First-principles data

1L α-In<sub>2</sub>Se<sub>3</sub>, in a form with sixfold metals and the middle anion moved along a lattice vector, on the polar form's lattice by r2SCAN meta-GGA (remark: not checked against measurements) => energy relative to the polar phase 55.99 meV per 5-atom cell
monolayer Ga<sub>2</sub>Se<sub>3</sub> in the α-In<sub>2</sub>Se<sub>3</sub> structure, in a form with sixfold metals and the middle anion moved along a lattice vector, on its own relaxed lattice by DFT (PBEsol) (remark: not checked against measurements) => energy relative to the polar phase 111.77 meV per 5-atom cell
monolayer Ga<sub>2</sub>S<sub>3</sub> in the α-In<sub>2</sub>Se<sub>3</sub> structure, at +2% biaxial strain, in a form with sixfold metals and the middle anion centred (AbCaB), on the polar form's lattice by HSE06 on r²SCAN+rVV10 geometries (remark: not checked against measurements) => energy relative to the polar phase 589.27 meV per 5-atom cell
monolayer In<sub>2</sub>S<sub>3</sub> in the α-In<sub>2</sub>Se<sub>3</sub> structure, at -2% biaxial strain, in a form that is polar, but stacked as AbBaC, on the polar form's lattice by DFT-LDA (remark: not checked against measurements) => energy relative to the polar phase 10.62 meV per 5-atom cell